With HSE06, we obtain for a pair made of a magnesium-on-hafnium substitution and a nitrogen-on-oxygen substitution in HfO2 (Pca21) (charge +2, spin 1/2, on the O site with 3 Hf at a mean 2.10 Å, about C1 symmetry, nucleus: O with 4 Hf at 2.12 to 2.28 Å, 2.55 Å from the atom with the most spin) (remark: the electron may be partly the host's own) a net p spin on the atom (in its PAW sphere) of 0.011 electrons.